ordered Hf0.5Zr0.5O2 in Pc, titanium dopant on a hafnium site, polar orthorhombic phase, Hf and Zr in alternate (001) planes, charge +1, spin 1/2, about C1 symmetry, nucleus: O with 2 Hf at 2.06 to 2.12 Å and 1 Zr at 2.18 Å, 2.72 Å from the atom with the most spin by HSE06 (remark: a lower, rearranged state exists) → ¹⁷O A_iso -6.15 MHz, axial component of the ¹⁷O hyperfine tensor, (A∥ − A_iso)/2 -6.42 MHz, e²qQ/h for ¹⁷O 0.99 MHz, nuclear quadrupole coupling asymmetry η 0.60, net unpaired spin inside the atomic Voronoi polyhedron 0.036 electrons, s-projected spin magnetization within the atom's PAW sphere 0.001 electrons
indium gallium zinc oxide (InGaZnO4) in P2/m, complex of a fluorine dopant on an oxygen site and a nitrogen dopant on an oxygen site, Ga and Zn ordered in rows, charge 0, C1 symmetry by RPBE at r2SCAN's lattice → average distance between the defect N atom and 2 neighboring Ga atoms 1.880 angstrom, fluorine–gallium bond distance in the defect center 1.938 angstrom
wurtzite ZnO alloyed with Mg at 58.3% of the cation sites, stress-free, one quasi-random Mg28Zn20O48 cell by r2SCAN+rVV10 (remark: not checked against measurements) → square of the thickness-mode electromechanical coupling factor kt 18.1 %
dissociation of an isolated TaOBr molecule into TaO and Br⁻ upon capture of a free electron by B2GP-PLYP-D3(BJ)//ωB97X-D3(BJ) (remark: not checked against measurements; a ground state's spin is unsure) → thermochemical threshold at 0 K 0.48 eV
dissociation of an isolated PFCl2 molecule into PFCl and Cl⁻ upon capture of a free electron by ωB97M-V//ωB97X-D3(BJ) (remark: not checked against measurements) → thermochemical threshold at 0 K -0.06 eV
bare Cu(111), Cl atom (bonded to 3 Cu of the surface) of reacted Al2Cl6 (split into Al2Cl5 (on Cu) and Cl (on Cu)), coverage 1.14 per nm² by PBEsol ΔSCF on r2SCAN+rVV10 geometries (remark: its lab check passed, but had no case like this; other products may be lower) → EB(Cl 2p3/2) (EF = 0, calibrated to one experimental line) 198.31 eV
aqueous In(OH)2(H2O)-PH2 + OH⁻ reaction (In–P cleavage, InP cluster model), 3 further explicit waters, etchant at 1 mol/L, hydrolysis by LC-ωPBE-D3(BJ)/SMD//B3LYP-D4 (remark: this method missed its lab check; includes the metal's uptake of water; the metal may hold too few waters) → reactant-complex free energy at 25 °C, referenced to the free reactants -33.0 kJ/mol, Gibbs free energy of the first transition state (In-O bond formation and In-P bond cleavage) relative to the separated reactants at 25 °C 82.8 kJ/mol, Gibbs energy of the intermediate relative to the separated reactants (with the bond broken and no new group other than water on the metal, 25 °C) 63.3 kJ/mol, TS2 free energy referenced to the free reactants (H-transfer step, T = 25 °C) 63.7 kJ/mol, ΔG(separated reactants → product complex) at 25 °C -6.0 kJ/mol
AbA/BcB/CaC/AbA/BcB/CaC/AbA-stacked 7-layer MoS2, sites lettered from the bottom, anions in capitals by rev-vdW-DF2 (remark: not checked against measurements) → in-plane lattice constant held at the single-layer value 3.163 angstrom, interlayer binding energy per interface 22.67 meV/Å², change in electrostatic potential from the bottom vacuum to the top vacuum -379.2 mV, 2D sheet polarization normal to the plane (positive toward the top) -3.358 pC/m
Ti5/Ru(0001), unreacted with the surface by RPBE (remark: the same calculation in r2SCAN+rVV10 missed its lab check) → energy of the heaped or upright form less the flat-lying form 3.21 eV
Ta_Mo–H_ad complex in free-standing monolayer 2H-MoSe2 by HSE06 (remark: the same atoms are lower as another defect; not checked against measurements) → formation energy when neutral (from bcc Ta, H2 gas and bcc Mo) 0.10 eV
bare (110) face of molybdenum, reaction MoOF4 → MoOF3* + F* at a full inhibitor layer of acetylacetone (enol) (bound by Hacac → C5H7O2* + ½ H2; 3.3 per nm²), less one molecule per cell,, 1.54 nm² cell, gas at 10 Pa by transition-state theory on r2SCAN+rVV10 (remark: not checked against measurements; an upper limit; with estimated vibrations) → lg of the reactive collision probability at the surface at 400 °C 0.0
gas-phase reaction NiBr → Ni + Br by a collision-limit estimate on r2SCAN-D4//PBE0-D3(BJ) (remark: not checked against measurements; a ground state's spin is unsure) → upper-limit estimate of log10(k∞ / s⁻¹) at T = 200 °C -20.7, upper-limit estimate of log10(k∞ / s⁻¹) at T = 300 °C -14.5, upper-limit estimate of log10(k∞ / s⁻¹) at T = 400 °C -10.2
the gas-phase reaction VCl3(hmds) → VCl3 + hmds, hmds: bis(trimethylsilyl)amido by a collision-limit estimate on r2SCAN-D4//PBE0-D3(BJ) (remark: not checked against measurements) → upper-limit estimate of log10(k∞ / s⁻¹) at T = 200 °C -14.7, upper-limit estimate of log10(k∞ / s⁻¹) at T = 300 °C -8.5, upper-limit estimate of log10(k∞ / s⁻¹) at T = 400 °C -4.1
non-crystalline In–Ga–Zn oxide with [In]:[Ga]:[Zn] = 2:1:1, O atom (bonded to 2 In and 2 Zn; 2.76 Å from the defect) at an O vacancy (charge +2; the missing O was bonded to 2 In, 1 Ga and 1 Zn; nearest metals Zn at 2.2 Å, Ga at 2.4 Å, In at 2.4 Å, In at 2.6 Å and Zn at 3.5 Å) by r²SCAN (remark: not checked against measurements; a learned potential made the glass; without the cell's charged background, about 0.2 eV higher per unit of positive charge; with the core hole its sign may differ) → initial-state O 1s core-level shift (CLS) from the mean O binding energy in the defect-free film 0.22 eV, O 1s binding energy shift in the initial-state approximation, relative to the same atom without the defect 0.49 eV
layered hexagonal (held flat) AlN with Zn on 25% of the cation sites and Ti on 25% of the cation sites, stress-free, one quasi-random Al24Zn12Ti12N48 cell by r²SCAN (remark: not checked against measurements) → lattice parameter a 3.376 angstrom, unit-cell edge c 4.286 angstrom
amorphous phase of Si2N2O, reaction Si-N + HF → Si-F + H-N of one molecule with one Si-N bond, at one 1.75 Å bond picked as typical, with the attacked Si bonded to 4 N, and the leaving N to 3 Si at angles of 109° and 121° to the bond by r2SCAN+rVV10 (remark: not checked against measurements; a learned potential made the glass) → energy of the pre-reaction complex relative to the gas-phase molecule and the bare glass -0.45 eV